In4P2AsSb (I-42m) by r2SCAN+rVV10 => electron effective mass 0.03 m_0
CoIrSc2 (Fm-3m, no. 225) by PBEsol+SOC => density of states within about 0.2 eV of the Fermi energy 0.352 states/eV per atom, largest local magnetic moment (spin contribution) 0.500 μB, largest orbital moment magnitude on any atom 0.015 μB
GeGaAsTe (P3m1, no. 156) by r2SCANh (remark: doubtful: the step to a band edge, which was taken from another method's bands, may not hold here) => calculated Eg 0.38 eV
AlPOS3 (P1, no. 1) by r²SCAN => ΔHf -1.19 eV/atom
SnGaInLa (Pmmm, no. 47) by PET-OMAD-S (machine-learned potential) => softest optical mode frequency at q = 0 (negative if unstable) 40.11 cm⁻¹
Al2PAs (R-3m), +0.8% biaxial strain in the (0001) plane by r²SCAN (remark: without LO-TO splitting) => top zone-centre optical mode 355 cm⁻¹
CdCu2GeTe2Se2 (Fmm2, no. 42) by r²SCAN => ΔHf -0.30 eV/atom
InBN2 (P-4m2, no. 115) by GGA-PBEsol => softest optical mode frequency at q = 0 (negative if unstable) 242.6 cm⁻¹
Al2AuY (Cmcm, no. 63) by HSE => calculated Eg 0.00 eV
Nb3Ta3As3SbP2 (C2, no. 5) by PET-OMat-S (machine-learned potential) => mean atomic volume 17.8 Å³ per atom
ScYAsTe (R3m, no. 160) by LDA (VWN) => density of states within about 0.2 eV of the Fermi energy 0.557 states/eV per atom, Fermi-surface average of vF 3.424 10⁵ m/s
MgHgS2 (P3m1) by HISS => electron effective mass 0.19 m_0